First-principles data

When PdSbI in Pca21 (-3% biaxial strain in the (001) plane) is calculated with PBE+D3(BJ), the electronic density of states near the Fermi level (within about 0.4 eV) is 0.506 states/eV per atom, the strain energy per atom is 11.73 meV per atom and the half-trace of the in-plane stress tensor (compression negative) is -2.635 GPa.
When Co3S4 in Fd-3m (+0.8% uniaxial strain along [001]) is calculated with GGA-PBE, the electronic density of states near the Fermi level (within about 0.4 eV) is 0.666 states/eV per atom, the strain energy per atom is 0.334 meV per atom and the tension-positive uniaxial stress is 1.089 GPa.
When monoclinic CdMnPI in Cm (+2% biaxial strain in the (001) plane, other dimensions held) is calculated with GGA-PBEsol, the electronic density of states near the Fermi level (within about 0.4 eV) is 0.401 states/eV per atom, the maximum local spin moment is 3.273 μ_B, the strain energy per atom is 2.836 meV per atom and the half-trace of the in-plane stress tensor (compression negative) is 0.904 GPa.
We ran GGA-PBEsol on monoclinic Si$_2$CGe in Cm and found that its electronic density of states near the Fermi level (within about 0.4 eV) is 0.188 states/eV per atom.
We ran DFT-LDA on hexagonal AlP$_5$N$_6$ in P$\bar{6}$m2 and found that its electronic density of states near the Fermi level (within about 0.4 eV) is 0.288 states/eV per atom.
We ran rev-vdW-DF2 on PbSi6C5Ge2 in R3m and found that its electronic density of states near the Fermi level (within about 0.4 eV) is 0.143 states/eV per atom.
We ran GGA-PBEsol on hexagonal W$_3$HfS$_8$ in P$\bar{6}$m2 and found that its electronic density of states near the Fermi level (within about 0.4 eV) is 0.105 states/eV per atom.
We ran GGA-PBEsol on orthorhombic RuIrCu$_6$Al$_8$ in Cmmm (+1% uniaxial strain along [100]) and found that its electronic density of states near the Fermi level (within about 0.4 eV) is 0.305 states/eV per atom.